| crystal | system | method | remark | result |
|---|---|---|---|---|
| magnesium–rhodium neutral-atom pair in isolation | energy: CM frame, scattering: classical, potential: repulsive part, state: lowest found | scalar-relativistic LDA | not checked against measurements | elastic momentum-transfer cross section Qm at 100 eV 3.45 Å²; elastic momentum-transfer cross section Qm at 300 eV 2.08 Å²; elastic momentum-transfer cross section Qm at 1000 eV 1.03 Å²; elastic momentum-transfer cross section Qm at 3000 eV 0.493 Å² |
| chlorine–niobium neutral-atom pair in isolation | energy: CM frame, scattering: classical, potential: repulsive part, state: lowest found | scalar-relativistic PBE0 | not checked against measurements | elastic momentum-transfer cross section Qm at 100 eV 3.98 Å²; elastic momentum-transfer cross section Qm at 300 eV 2.42 Å²; elastic momentum-transfer cross section Qm at 1000 eV 1.21 Å²; elastic momentum-transfer cross section Qm at 3000 eV 0.580 Å² |
| an isolated pair of neutral Ag and W atoms | lowest electronic state found, classical scattering by the repulsive part of the potential, by centre-of-mass energy | scalar-relativistic ωB97M-V | not checked against measurements | elastic momentum-transfer cross section Qm at 100 eV 5.14 Å²; elastic momentum-transfer cross section Qm at 300 eV 3.37 Å²; elastic momentum-transfer cross section Qm at 1000 eV 1.99 Å²; elastic momentum-transfer cross section Qm at 3000 eV 1.13 Å² |
| silicon–cadmium neutral-atom pair in isolation | energy: CM frame, scattering: classical, potential: repulsive part, state: lowest found | scalar-relativistic LDA | not checked against measurements | elastic momentum-transfer cross section Qm at 100 eV 3.73 Å²; elastic momentum-transfer cross section Qm at 300 eV 2.31 Å²; elastic momentum-transfer cross section Qm at 1000 eV 1.18 Å²; elastic momentum-transfer cross section Qm at 3000 eV 0.565 Å² |
| calcium–chromium neutral-atom pair in isolation | energy: CM frame, scattering: classical, potential: repulsive part, state: lowest found | scalar-relativistic r²SCAN | not checked against measurements | elastic momentum-transfer cross section Qm at 100 eV 3.14 Å²; elastic momentum-transfer cross section Qm at 300 eV 1.84 Å²; elastic momentum-transfer cross section Qm at 1000 eV 0.967 Å²; elastic momentum-transfer cross section Qm at 3000 eV 0.457 Å² |
| chlorine–argon neutral-atom pair in isolation | energy: CM frame, scattering: classical, potential: repulsive part, state: lowest found | scalar-relativistic CCSD(T) | not checked against measurements; less sure, as one determinant describes the pair poorly | elastic momentum-transfer cross section Qm at 3000 eV 0.370 Å² |
| neon–lead neutral-atom pair in isolation | energy: CM frame, scattering: classical, potential: repulsive part, state: lowest found | scalar-relativistic LDA | not checked against measurements | elastic momentum-transfer cross section Qm at 100 eV 3.74 Å²; elastic momentum-transfer cross section Qm at 300 eV 2.27 Å²; elastic momentum-transfer cross section Qm at 1000 eV 1.16 Å²; elastic momentum-transfer cross section Qm at 3000 eV 0.571 Å² |
| bromine–tellurium neutral-atom pair in isolation | energy: CM frame, scattering: classical, potential: repulsive part, state: lowest found | scalar-relativistic CCSD(T) | not checked against measurements | elastic momentum-transfer cross section Qm at 100 eV 5.24 Å²; elastic momentum-transfer cross section Qm at 300 eV 3.24 Å² |
| an isolated pair of neutral Te and I atoms | lowest electronic state found, classical scattering by the repulsive part of the potential, by centre-of-mass energy | scalar-relativistic PBE0 | not checked against measurements | elastic momentum-transfer cross section Qm at 100 eV 6.13 Å²; elastic momentum-transfer cross section Qm at 300 eV 3.86 Å²; elastic momentum-transfer cross section Qm at 1000 eV 2.16 Å²; elastic momentum-transfer cross section Qm at 3000 eV 1.15 Å² |
| an isolated pair of neutral He and Ba atoms | lowest electronic state found, classical scattering by the repulsive part of the potential, by centre-of-mass energy | scalar-relativistic MP2 | not checked against measurements | elastic momentum-transfer cross section Qm at 100 eV 2.06 Å²; elastic momentum-transfer cross section Qm at 300 eV 1.01 Å²; elastic momentum-transfer cross section Qm at 1000 eV 0.395 Å²; elastic momentum-transfer cross section Qm at 3000 eV 0.148 Å² |
| lutetium–iridium neutral-atom pair in isolation | energy: CM frame, scattering: classical, potential: repulsive part, state: lowest found | scalar-relativistic MP2 | not checked against measurements; less sure, as one determinant describes the pair poorly; far from CCSD(T), as second order isn't enough | elastic momentum-transfer cross section Qm at 100 eV 4.97 Å²; elastic momentum-transfer cross section Qm at 300 eV 3.44 Å² |
| iodine–rhenium neutral-atom pair in isolation | energy: CM frame, scattering: classical, potential: repulsive part, state: lowest found | scalar-relativistic r²SCAN | not checked against measurements | elastic momentum-transfer cross section Qm at 100 eV 5.84 Å²; elastic momentum-transfer cross section Qm at 300 eV 3.78 Å²; elastic momentum-transfer cross section Qm at 1000 eV 2.16 Å²; elastic momentum-transfer cross section Qm at 3000 eV 1.21 Å² |
| an isolated pair of neutral N and Cs atoms | lowest electronic state found, classical scattering by the repulsive part of the potential, by centre-of-mass energy | scalar-relativistic PBE0 | not checked against measurements | elastic momentum-transfer cross section Qm at 100 eV 3.12 Å²; elastic momentum-transfer cross section Qm at 300 eV 1.84 Å²; elastic momentum-transfer cross section Qm at 1000 eV 0.874 Å²; elastic momentum-transfer cross section Qm at 3000 eV 0.391 Å² |
| boron–silicon neutral-atom pair in isolation | energy: CM frame, scattering: classical, potential: repulsive part, state: lowest found | scalar-relativistic MP2 | not checked against measurements; less sure, as one determinant describes the pair poorly | elastic momentum-transfer cross section Qm at 100 eV 1.72 Å²; elastic momentum-transfer cross section Qm at 300 eV 0.833 Å²; elastic momentum-transfer cross section Qm at 1000 eV 0.335 Å²; elastic momentum-transfer cross section Qm at 3000 eV 0.114 Å² |
| helium–niobium neutral-atom pair in isolation | energy: CM frame, scattering: classical, potential: repulsive part, state: lowest found | scalar-relativistic r²SCAN | not checked against measurements | elastic momentum-transfer cross section Qm at 100 eV 1.64 Å²; elastic momentum-transfer cross section Qm at 300 eV 0.816 Å²; elastic momentum-transfer cross section Qm at 1000 eV 0.320 Å²; elastic momentum-transfer cross section Qm at 3000 eV 0.110 Å² |
| an isolated pair of neutral Be and W atoms | lowest electronic state found, classical scattering by the repulsive part of the potential, by centre-of-mass energy | scalar-relativistic CCSD(T) | not checked against measurements | elastic momentum-transfer cross section Qm at 100 eV 2.35 Å²; elastic momentum-transfer cross section Qm at 300 eV 1.33 Å²; elastic momentum-transfer cross section Qm at 1000 eV 0.620 Å²; elastic momentum-transfer cross section Qm at 3000 eV 0.274 Å² |
| yttrium–iridium neutral-atom pair in isolation | energy: CM frame, scattering: classical, potential: repulsive part, state: lowest found | scalar-relativistic Hartree-Fock | not checked against measurements | elastic momentum-transfer cross section Qm at 100 eV 4.88 Å²; elastic momentum-transfer cross section Qm at 300 eV 3.28 Å²; elastic momentum-transfer cross section Qm at 1000 eV 1.93 Å²; elastic momentum-transfer cross section Qm at 3000 eV 1.07 Å² |
| titanium–bismuth neutral-atom pair in isolation | energy: CM frame, scattering: classical, potential: repulsive part, state: lowest found | scalar-relativistic PBE0 | not checked against measurements | elastic momentum-transfer cross section Qm at 100 eV 5.06 Å²; elastic momentum-transfer cross section Qm at 300 eV 3.09 Å²; elastic momentum-transfer cross section Qm at 1000 eV 1.65 Å²; elastic momentum-transfer cross section Qm at 3000 eV 0.877 Å² |
| manganese–cadmium neutral-atom pair in isolation | energy: CM frame, scattering: classical, potential: repulsive part, state: lowest found | scalar-relativistic MP2 | not checked against measurements; less sure, as one determinant describes the pair poorly | elastic momentum-transfer cross section Qm at 100 eV 4.34 Å²; elastic momentum-transfer cross section Qm at 300 eV 2.60 Å²; elastic momentum-transfer cross section Qm at 1000 eV 1.41 Å²; elastic momentum-transfer cross section Qm at 3000 eV 0.753 Å² |
| germanium–tantalum neutral-atom pair in isolation | energy: CM frame, scattering: classical, potential: repulsive part, state: lowest found | scalar-relativistic ωB97M-V | not checked against measurements | elastic momentum-transfer cross section Qm at 100 eV 4.58 Å²; elastic momentum-transfer cross section Qm at 300 eV 2.93 Å²; elastic momentum-transfer cross section Qm at 1000 eV 1.66 Å²; elastic momentum-transfer cross section Qm at 3000 eV 0.933 Å² |
| oxygen–phosphorus neutral-atom pair in isolation | energy: CM frame, scattering: classical, potential: repulsive part, state: lowest found | scalar-relativistic ωB97M-V | not checked against measurements | elastic momentum-transfer cross section Qm at 100 eV 2.01 Å²; elastic momentum-transfer cross section Qm at 300 eV 1.13 Å²; elastic momentum-transfer cross section Qm at 1000 eV 0.463 Å²; elastic momentum-transfer cross section Qm at 3000 eV 0.184 Å² |
| an isolated pair of neutral Ru atoms | lowest electronic state found, classical scattering by the repulsive part of the potential, by centre-of-mass energy | scalar-relativistic MP2 | not checked against measurements; less sure, as one determinant describes the pair poorly; far from CCSD(T), as second order isn't enough | elastic momentum-transfer cross section Qm at 100 eV 4.40 Å²; elastic momentum-transfer cross section Qm at 300 eV 3.00 Å²; elastic momentum-transfer cross section Qm at 1000 eV 1.79 Å²; elastic momentum-transfer cross section Qm at 3000 eV 0.969 Å² |
| iron–tellurium neutral-atom pair in isolation | energy: CM frame, scattering: classical, potential: repulsive part, state: lowest found | scalar-relativistic ωB97M-V | not checked against measurements | elastic momentum-transfer cross section Qm at 100 eV 4.48 Å²; elastic momentum-transfer cross section Qm at 300 eV 2.81 Å²; elastic momentum-transfer cross section Qm at 1000 eV 1.50 Å²; elastic momentum-transfer cross section Qm at 3000 eV 0.791 Å² |
| an isolated pair of neutral Pd and Au atoms | lowest electronic state found, classical scattering by the repulsive part of the potential, by centre-of-mass energy | scalar-relativistic CCSD(T) | not checked against measurements | elastic momentum-transfer cross section Qm at 100 eV 5.47 Å² |
| an isolated pair of neutral N and Ge atoms | lowest electronic state found, classical scattering by the repulsive part of the potential, by centre-of-mass energy | scalar-relativistic PBE0 | not checked against measurements | elastic momentum-transfer cross section Qm at 100 eV 2.31 Å²; elastic momentum-transfer cross section Qm at 300 eV 1.29 Å²; elastic momentum-transfer cross section Qm at 1000 eV 0.607 Å²; elastic momentum-transfer cross section Qm at 3000 eV 0.266 Å² |
| vanadium–zirconium neutral-atom pair in isolation | energy: CM frame, scattering: classical, potential: repulsive part, state: lowest found | scalar-relativistic PBE0 | not checked against measurements | elastic momentum-transfer cross section Qm at 100 eV 3.72 Å²; elastic momentum-transfer cross section Qm at 300 eV 2.39 Å²; elastic momentum-transfer cross section Qm at 1000 eV 1.32 Å²; elastic momentum-transfer cross section Qm at 3000 eV 0.659 Å² |
| an isolated pair of neutral Be and Kr atoms | lowest electronic state found, classical scattering by the repulsive part of the potential, by centre-of-mass energy | scalar-relativistic MP2 | not checked against measurements | elastic momentum-transfer cross section Qm at 100 eV 2.37 Å²; elastic momentum-transfer cross section Qm at 300 eV 1.17 Å²; elastic momentum-transfer cross section Qm at 1000 eV 0.494 Å²; elastic momentum-transfer cross section Qm at 3000 eV 0.187 Å² |
| an isolated pair of neutral O and Se atoms | lowest electronic state found, classical scattering by the repulsive part of the potential, by centre-of-mass energy | scalar-relativistic Hartree-Fock | not checked against measurements | elastic momentum-transfer cross section Qm at 100 eV 2.53 Å²; elastic momentum-transfer cross section Qm at 300 eV 1.51 Å²; elastic momentum-transfer cross section Qm at 1000 eV 0.703 Å²; elastic momentum-transfer cross section Qm at 3000 eV 0.313 Å² |
| antimony–iridium neutral-atom pair in isolation | energy: CM frame, scattering: classical, potential: repulsive part, state: lowest found | scalar-relativistic ωB97M-V | not checked against measurements | elastic momentum-transfer cross section Qm at 100 eV 5.67 Å²; elastic momentum-transfer cross section Qm at 300 eV 3.75 Å²; elastic momentum-transfer cross section Qm at 1000 eV 2.16 Å²; elastic momentum-transfer cross section Qm at 3000 eV 1.22 Å² |
| neon–lutetium neutral-atom pair in isolation | energy: CM frame, scattering: classical, potential: repulsive part, state: lowest found | scalar-relativistic PBE0 | not checked against measurements | elastic momentum-transfer cross section Qm at 100 eV 3.25 Å²; elastic momentum-transfer cross section Qm at 300 eV 1.91 Å²; elastic momentum-transfer cross section Qm at 1000 eV 1.01 Å²; elastic momentum-transfer cross section Qm at 3000 eV 0.500 Å² |
| neon–palladium neutral-atom pair in isolation | energy: CM frame, scattering: classical, potential: repulsive part, state: lowest found | scalar-relativistic PBE0 | not checked against measurements | elastic momentum-transfer cross section Qm at 100 eV 3.18 Å²; elastic momentum-transfer cross section Qm at 300 eV 1.88 Å²; elastic momentum-transfer cross section Qm at 1000 eV 0.941 Å²; elastic momentum-transfer cross section Qm at 3000 eV 0.443 Å² |
| an isolated pair of neutral Cu and I atoms | lowest electronic state found, classical scattering by the repulsive part of the potential, by centre-of-mass energy | scalar-relativistic PBE0 | not checked against measurements | elastic momentum-transfer cross section Qm at 100 eV 4.32 Å²; elastic momentum-transfer cross section Qm at 300 eV 2.81 Å²; elastic momentum-transfer cross section Qm at 1000 eV 1.58 Å²; elastic momentum-transfer cross section Qm at 3000 eV 0.832 Å² |